DFT results

We ran DFT (LDA) on Heusler AlMnNi2(110) (thickness t = 8.1 Å) and found that its computed band gap is 0.0 eV.
When tetragonal ordered Ba0.5Sr0.5O [P4/mmm] is calculated with GW (G0W0@PBE), the computed band gap is 3.5 eV.
We ran DFT (LDA) on the (11-20) surface of TiS [P-6m2] (8.2 Å film) and found that its computed band gap is 0.0 eV.
In the lab, bulk Cs2SnCl6 (vacancy-ordered double perovskite, Fm-3m) shows a band gap of 3.9 eV. When vacancy-ordered double perovskite cesium hexachlorostannate(111) [Fm-3m] (thickness t = 18.6 Å) is calculated with HSE06@PBE, the computed band gap is 4.0 eV.
We ran DFT (LDA) on a two-dimensional (2D) nanosheet of orthorhombic molybdenum vanadium sulfide (MoVS4) [Pmmn] (1-layer) and found that its computed band gap is 0.0 eV.
When Hg3Cd2SeTe4 [Cm] is calculated with DFT-PBEsol, the computed band gap is 0.0 eV.
When monoclinic calcium magnesium arsenide (CaMg2As2) [C2/m] is calculated with HSE06+D4, the computed band gap is 1.9 eV.
We ran DFT-r2SCAN on tetragonal Sr-Ca-La compound SrCa2La [P4/mmm] and found that its computed band gap is 0.0 eV.